First-principles data

TiW (P4/nmm, #129); DFT-r2SCAN; Re ε_r at 633 nm wavelength: 2.8; imaginary dielectric function ε_2(633 nm): 26
Al2InMgSr (Imm2, #44); DFT-r2SCAN; Re ε_r at 633 nm wavelength: 2.0; imaginary dielectric function ε_2(633 nm): 32
MnOs3Zr2 (R-3m, #166); DFT-r2SCAN; Re ε_r at 633 nm wavelength: 0.07; imaginary dielectric function ε_2(633 nm): 32
AlGa2Y (P4/mmm, #123); DFT-r2SCAN; Re ε_r at 633 nm wavelength: -7.4; imaginary dielectric function ε_2(633 nm): 41